trigonal ErO8Tl3V2 [P-3m1] was studied in PBEsol, where its bulk modulus K equals 54 GPa. Within PBEsol, orthorhombic lithium trisilicate [Pbcm] (remark: doubtful) is found to have a direction-averaged hole mass mh (harmonic mean) of 4.491 mₑ. Within r2SCAN, monoclinic F6SrV [C2/m] (in the SrMoF6 lattice) is found to have a maximum spin magnetic moment on a single atom of 0.964 Bohr magnetons. Within r2SCAN, rhombohedral Pb5S2SeTe2 [R-3m] (remark: doubtful) is found to have an electron effective mass m* of 0.16 mₑ. Within PET-OMat-S (machine-learned potential), monoclinic BN2Sc [C2/m] (uniaxially strained by -1% along [100]) is found to have a strain energy of 0.982 meV atom⁻¹ and a longitudinal stress in uniaxial tension (+) or compression (−) of -3.349 GPa. Within PBEsol, BaSe2Mo2O11 [Cmc21] (+0.75% biaxial strain in the (010) plane) is found to have a volume of 15.4 Å3/atom. C13H6S12 [P-1] was studied in WC, where its electron effective mass m* equals 3.07 mₑ. Within vdW-DF-cx, monoclinic Co3CuNi2 [C2/m] is found to have a magnetic moment per atom of 0.99 μB per atom. tetragonal NiRhTi4 [P4/mmm] was studied in SevenNet-0 (machine-learned potential), where its lowest optical phonon frequency at Γ (imaginary shown as negative) equals 72.04 cm-1. Within RPA@r2SCAN, AgNCO [Pm] is found to have a configurational energy (Cmcm ordering taken as zero) of 58.49 meV atom⁻¹. Within PBEsol, orthorhombic Cd2Mg2Se5Zn [Imm2] is found to have a bulk modulus K of 53 GPa. Within r2SCAN, Ba2SrFe3O9 [P-3m1] (+1.5% shear strain between [11-20] and [1-100]) (remark: doubtful: the cells may differ in a second way, such as a distortion that only some of them made, so their differences needn't come from the stated change) is found to have a shortest bond length from Fe to its first coordination sphere of 1.873 Å and a longest Fe bond length in the first coordination shell of 2.063 Å. Within HSEsol, tetragonal BeHg4Te5 [I-4] ((001) biaxial strain, ε = +0.8%) is found to have a theoretical lowest direct bandgap of 0.506 eV. rhombohedral Al6MoO12 [R-3] was studied in PBEsol0, where its theoretical E_gap equals 4.72 eV. tetragonal CuSc2Ti [P4/mmm] (uniaxially strained by -0.5% along [001]) was studied in r2SCAN, where its volume equals 18.9 Å3/atom. Within PBEsol, Mg2HfBiO6 [R3] (-1.2% biaxial strain in the (0001) plane) is found to have a volume of 11.8 Å3/atom.